First-principles data

Calculations on monoclinic F4H7N2Sc (space group C2) with r2SCAN+rVV10 yield an electrons per atom (filled shells, Sc 3d) of 1.0, a band centre from the valence band top (filled shells, Sc 3d) of -2.56 eV, an electrons per atom (filled shells, N 2p) of 4.3, a band centre from the valence band top (filled shells, N 2p) of -4.82 eV, an electrons per atom (filled shells, H 1s) of 0.4 and a band centre from the valence band top (filled shells, H 1s) of -5.75 eV.
With r2SCAN, we obtain for orthorhombic AlAu6Cu2 (space group Fmmm) a plasma frequency of 7.33 eV, a rms Fermi velocity of 10.7 ×10⁵ m/s, a resistivity times mean free path of 10.1 ×10⁻¹⁶ Ω m², a lowest plasma frequency of 6.82 eV, a highest plasma frequency of 7.74 eV and a resistivity times mean free path along best axis of 9.14 ×10⁻¹⁶ Ω m².
Calculations on monoclinic C12H14Cl2N2Sn (space group P21/c) with r2SCAN+rVV10 yield a nearest neighbours (H–C) of 1.08 Å, a nearest neighbours (N–C) of 1.34 Å, a nearest neighbours (C–C) of 1.38 Å, a nearest neighbours (Sn–C) of 2.13 Å and a nearest neighbours (Sn–Cl) of 2.58 Å.
With r2SCAN+U, we obtain for monoclinic Mn4O8Sn (space group C2/m) a mean Bader charge (Mn) of 1.81 e, a mean Bader charge (Sn) of 2.54 e and a mean Bader charge (O) of -1.22 e.
With HSE06, we obtain for monoclinic CeK3Se6Y2 (space group C2/m) a calculated band gap of 2.83 eV.
With r2SCAN, we obtain for rhombohedral H4Np2S (space group R-3m) an electron mass (in the ab plane) of 0.81 m_e and an electron mass (along c) of 1.1 m_e.
Calculations on Zr6C5 (space group P3112) with r2SCAN yield a mean Bader charge (Zr) of 1.76 e and a mean Bader charge (C) of -2.11 e.
With r2SCAN+rVV10, we obtain for monoclinic GaI5Y4 (space group C2/m) a reflectance (450 nm) of 21 %, a reflectance (550 nm) of 22 %, a reflectance (633 nm) of 27 % and a reflectance (650 nm) of 28 %.
With r2SCAN, we obtain for La4AuAl3 (space group P4/mmm) a colour CIELAB (L*) of 82, a colour CIELAB (a*) of 2, a colour CIELAB (b*) of -2 and a colour CIELAB (C*) of 3.
With r2SCAN, we obtain for orthorhombic CrIr2Rh (space group Ama2) a volume of 13.6 Å³ per atom.
With r2SCAN+rVV10, we obtain for tetragonal ordered CdTe0.5S0.5 (space group I-42d) an electron effective mass of 0.12 electron masses.
With r2SCAN, we obtain for tetragonal BBaGa2Ir2 (space group P4/mmm) a states at the Fermi level per eV per atom of its element (Ba 5d) of 0.32, a states at the Fermi level per eV per atom of its element (Ir 5d) of 0.55, a states at the Fermi level per eV per atom of its element (Ga 4s) of 0.098, a states at the Fermi level per eV per atom of its element (Ga 4p) of 0.25 and a states at the Fermi level per eV per atom of its element (B 2p) of 0.16.